Simulation summary

At the PBEsol level, orthorhombic Ti3S (Cmcm, no. 63) (remark: without LO-TO splitting) shows an ω_max(Γ) of 393 cm-1.

According to PBEsol, tetragonal ScPt6Zn (P4/mmm, no. 123) (remark: without LO-TO splitting) has an ω_max(Γ) of 260 cm-1.

According to r2SCAN+rVV10, Ge2Bi2S5 (P-3m1) (remark: without LO-TO splitting) has an ω_max(Γ) of 281 cm-1.

At the PET-OMat-S (machine-learned potential) level, orthorhombic Sr2PtAu (Amm2, no. 38) (remark: without LO-TO splitting) shows an ω_max(Γ) of 134 cm-1.